PBEsol predicts that SbAlPAs (Cc) (at the lattice parameters of TlAlPAs) (remark: without LO-TO splitting) has a highest Γ-point phonon frequency of 434 cm^-1.
r²SCAN predicts that Y4AsBiSb2 (Cmmm) (ε_biax = -3.6% in the (001) plane, all other strains zero) (remark: without LO-TO splitting) has a highest Γ-point phonon frequency of 217 cm^-1.
PET-MAD-S 1.6 (machine-learned potential) gives rock-salt cadmium selenide (ε_biax = +2.4% in the (110) plane, all other strains zero) (remark: without LO-TO splitting) a highest Γ-point phonon frequency of 84 cm^-1. In experiments on unstrained CdSe (P63mc), the zone-centre TO phonon is 5.13 THz.
PBEsol predicts that WCu2 (P6/mmm) (at the lattice parameters of TiCu2) (remark: without LO-TO splitting) has a highest Γ-point phonon frequency of 261 cm^-1.